TASK predicts that Ca1 Cl6 Sn2 in R-3m, #166 has a calculated TASK band gap indirectness (E_dir − Eg) of 0.42 eV.

TASK gives Be3 I2 Te2 in I-42d, #122 a calculated TASK band gap indirectness (E_dir − Eg) of 0.00 eV.

TASK predicts that Cd3 Cl2 F8 Pb2 in I4/mmm, #139 has a calculated TASK band gap indirectness (E_dir − Eg) of 0.23 eV.

TASK gives LiSiBO4 in I-4 a calculated TASK band gap indirectness (E_dir − Eg) of 0.44 eV.